Computed values

transition state of the gas-phase abstraction Cu(iPr-amd) + NH2 → Cu(CH3CH(CH3)NC(CH3)NC(CH3)CH3) + NH3, doublet path; iPr-amd: N,N'-diisopropylacetamidinate by ωB97X-D3(BJ) → magnitude of the imaginary frequency 272 cm-1, Cu-N distance (additional bond between the two reactants) 1.87 Å, Cu-N Mayer bond order (additional bond between the two reactants) 0.73, total Hirshfeld charge on the first reactant's atoms 0.23 e, net spin population on the first reactant's atoms 0.81
transition state of the gas-phase oxidative addition Ir(hfac)(CO) + N2H4 → Ir(hfac)(NH2)2(CO), singlet path; hfac: hexafluoroacetylacetonate by ωB97X-D3(BJ) (remark: spin-contaminated) → magnitude of the imaginary frequency 1250 cm-1, total Hirshfeld charge on the first reactant's atoms -0.14 e, magnitude of the net spin population on the first reactant's atoms 0.41
transition state of the gas-phase abstraction TiCpCl3 + GeH3 → TiCpCl2 + GeH3Cl, doublet pathway by ωB97X-D3(BJ) → magnitude of the imaginary frequency 331 cm-1, Ti-Ge distance (additional bond between the two reactants) 4.09 Å, Ti-Ge Mayer bond order (additional bond between the two reactants) 0.14, Cl-Ge distance (additional bond between the two reactants) 3.08 Å, Cl-Ge Mayer bond order (additional bond between the two reactants) 0.12, total Hirshfeld charge on the first reactant's atoms -0.01 e
the first transition state in the aqueous cleavage of the Hf-O bond of Hf(OH)3-OTi(OH)3 (a cluster model of doped or mixed HfO2) by HF with H3O⁺, 3 further explicit waters, etchant at 1 mol/L, its parts already together, a path on which the metal first binds the new group; at this point: Hf-F forms by B3LYP-D4/C-PCM → magnitude of the imaginary frequency 109 cm-1, angle between the forming bond and the bond to the leaving group 78 degrees